Simulation summary

Crystal  System  Functional  Remark  Result
interstitial F in amorphous InGaZnO4 of low density (4.75 g/cm³)  Fermi level at the conduction band minimum, against ½F2  DD-PBE0  a learned potential made the glass; not checked against measurements  standard deviation of the formation energy over sites, charge state -1 0.25 eV
α-cristobalite SiO2(101) surface with 4.9 single silanols/nm²  etch step (*CH2)(*O)2SiF + HF(g) → (*CH2)(*O)SiF2 + *OH (HF breaking the Si-O back bond; CH2 in place of one of the site's O neighbours), computational cell spanning 1.63 nm² in the surface plane  HSE06-D3(BJ)//r2SCAN+rVV10 with a ωB97M-V cluster correction  r2SCAN+rVV10 missed its lab check on barriers  barrier height ΔE‡ above the adsorbed pre-reaction complex 1.72 eV; transition-state energy relative to the separated reactants 1.02 eV; ΔE‡_rev 0.85 eV
hydroxylated (-111)-oriented monoclinic HfO2 surface with 2.3 × 10¹⁴ terminal and 2.3 × 10¹⁴ bridging OH per cm²  band of the skeletal bend at CH bonded to two C (mixed with the skeletal bend at C bonded to two C and N; the 3rd highest in wavenumber of 3 such; one mode per cell) at the reacting site after the step OH* + aniline → NHPh* + H2O, cell covering 1.3 square nanometres  rev-vdW-DF2  such values missed their lab check in r2SCAN+rVV10; the product may have lower forms  harmonic frequency ω 409 cm⁻¹
the Σ3 (110)/(114)[1-10] asymmetric tilt grain boundary in diamond-cubic Si  -  DFT (r2SCAN)  not checked against measurements  perfect-crystal cleavage energy for the planes of the boundary 3.55 J/m^2